Simulation summary

formula; symmetry; system; theory; result
L12 Co3Ta; Pm-3m; -; PBEsol+DMFT; "largest lasting moment of a d shell in the paramagnet 0.216 μB; largest instantaneous moment of a d shell 1.440 μB"
monoclinic Cu2Au8Mn; C2/m; -; PBEsol+DMFT; "largest lasting moment of a d shell in the paramagnet 3.848 μB; largest instantaneous moment of a d shell 3.935 μB"
tetragonal NiCo5NbTa; P4/mmm; neutral vacant nickel site (Va_{Ni}), supercell of 32 atoms; PBEsol+DMFT; "largest lasting moment of a d shell in the paramagnet 0.258 μB; largest instantaneous moment of a d shell 1.728 μB"
cubic Cr3W; Fm-3m; -; PBEsol+DMFT; "largest lasting moment of a d shell in the paramagnet 0.123 μB; largest instantaneous moment of a d shell 2.001 μB; mass enhancement of the quasiparticles 1.206"
tetragonal Ni2IrGe2Si; P4mm; -; PBEsol+DMFT; "largest lasting moment of a d shell in the paramagnet 0.048 μB; largest instantaneous moment of a d shell 0.986 μB; mass enhancement of the quasiparticles 1.109"
tetragonal AlCo4Fe3; P4/mmm; -; PBEsol+DMFT; "largest lasting moment of a d shell in the paramagnet 2.463 μB; largest instantaneous moment of a d shell 2.710 μB"
trigonal SnTaHfSe6; P3m1; vanadium substitutional on tantalum, 1 of 4 replaced; PBEsol+DMFT; "largest lasting moment of a d shell in the paramagnet 2.582 μB; largest instantaneous moment of a d shell 2.849 μB"
AlB2-type VB2; P6/mmm; tantalum substitutional on vanadium (Ta_{V}), 1 of 8 replaced; PBEsol+DMFT; "largest lasting moment of a d shell in the paramagnet 0.151 μB; largest instantaneous moment of a d shell 1.774 μB"